Simulation summary

amorphous InGaZnO4 (cooled at 270 K/ps), O atom (bonded to 2 Ga and 1 Zn; 3.87 Å from the defect) at an O vacancy (charge +2; the missing O was bonded to 1 In, 1 Ga and 2 Zn; nearest metals Ga at 2.2 Å, In at 2.4 Å, Zn at 2.7 Å, Zn at 2.9 Å and Ga at 3.3 Å) by r2SCAN (remark: such values missed their lab check; a learned potential made the glass) → ¹⁷O C_Q 4.44 MHz, quadrupole asymmetry parameter η 0.33